Calculations on C (Fd-3m, #227) with HSE yield a calculated band gap of 5.33 eV. As measured, C (Fd-3m) has a band gap of 5.47 eV (diamond, undoped). Calculations on SiS2-type BeCl2 with r2SCAN+D4 yield a calculated band gap of 7.12 eV.